Pd4Se (P-421c), -3% biaxial strain in the (001) plane, other dimensions held; GGA-PBEsol; lowest optical phonon frequency at Γ (imaginary shown as negative): 74.62 cm⁻¹
tetragonal Ti$_{3}$Co$_{2}$Cu (P4/mmm), biaxially strained by +3% in the (001) plane; EAM (force field); lowest optical phonon frequency at Γ (imaginary shown as negative): 127.7 cm⁻¹
tetragonal BaSrCu$_{2}$S$_{2}$F$_{2}$ (P4mm), shear strain of +1.2% between the [110] and [001] directions; r²SCAN; lowest optical phonon frequency at Γ (imaginary shown as negative): 57.36 cm⁻¹; average ε$_{∞}$: 5.008; long-wavelength index of refraction (isotropic average): 2.238
rhombohedral Sc$_{3}$S$_{2}$ (R$\bar{3}$m), shear strain of +2.25% between the [11$\bar{2}$0] and [0001] directions; r²SCAN; lowest optical phonon frequency at Γ (imaginary shown as negative): 129.5 cm⁻¹
SrAg4Sb2 (R-3m), +3% uniaxial strain along [11-20]; GGA-PBEsol; lowest optical phonon frequency at Γ (imaginary shown as negative): 42.08 cm⁻¹
rhombohedral Au$_{3}$TaSeTe$_{3}$ (R3m); optB88-vdW; lowest optical phonon frequency at Γ (imaginary shown as negative): 26.33 cm⁻¹
rhombohedral Ti$_{2}$Ag$_{2}$C (R$\bar{3}$m); GGA-PBEsol; lowest optical phonon frequency at Γ (imaginary shown as negative): 69.03 cm⁻¹; phonon-limited basal-plane resistivity at 300 K: 34.69 μΩ-cm; phonon resistivity ρ$_{ph}$ parallel to c at T = 300 K: 30.49 μΩ-cm; electron-phonon coupling strength λ: 0.177; 300 K electron mean free path: 7.630 nm
rhombohedral Sr$_{2}$AuO$_{2}$I (R$\bar{3}$m); r2SCAN+D3(BJ); lowest optical phonon frequency at Γ (imaginary shown as negative): 52.51 cm⁻¹; average ε$_{∞}$: 3.949; long-wavelength index of refraction (isotropic average): 1.987; double refraction (n$_{e}$ − n$_{o}$): 0.026
antifluorite Mg$_{2}$Si, +1% strain applied along the [111] axis; r²SCAN; lowest optical phonon frequency at Γ (imaginary shown as negative): 262.2 cm⁻¹
orthorhombic TiAuZnAl (Pmmm), fixed TiAuZnGa cell; GGA-PBEsol; lowest optical phonon frequency at Γ (imaginary shown as negative): 94.65 cm⁻¹
tetragonal Ni$_{6}$Ga$_{4}$MgAl (I4/mmm); r²SCAN; lowest optical phonon frequency at Γ (imaginary shown as negative): 79.89 cm⁻¹
tetragonal VNb$_{2}$W$_{3}$ (P4/mmm); PET-MAD-S 1.6 (machine-learned potential); lowest optical phonon frequency at Γ (imaginary shown as negative): 74.05 cm⁻¹